First-principles data

ScAuGa (space group P6_3mc), (11-20) surface, film 4.4 angstroms in thickness by PBE -> mean distance to the nearest neighbour 2.789 Å, distance between the film's outermost nuclei 2.724 Å, shortest distance between two atoms 2.760 Å
Mg2Cu2SnSb (space group Pmn2_1), (100) surface, film 6.5 angstroms in thickness by r²SCAN -> mean distance to the nearest neighbour 2.607 Å, distance between the film's outermost nuclei 4.706 Å, shortest distance between two atoms 2.541 Å